DFT results

Calculations on (111) cleavage through a layer of substitutional Al on Si sites in CoSi2 (Fm-3m) (fluorite (C1) structure, 2.05 Al atoms/nm², i.e. 1 per 4 primitive cells of the cleavage plane, no net charge in the cell, fracture between atomic planes separated by 1.53 Å, both surfaces terminated by Si) with RPBE on rescaled r²SCAN geometries (remark: not checked against measurements) yield a W_sep(with Al) − W_sep(pure) per Al atom for rigid cleavage of 0.17 eV, a critical stress σc for rigid cleavage, estimated at the r²SCAN peak-stress opening of 24.6 GPa and a relative change in peak traction compared with the pure crystal, estimated at the r2SCAN peak opening of -2.3 %.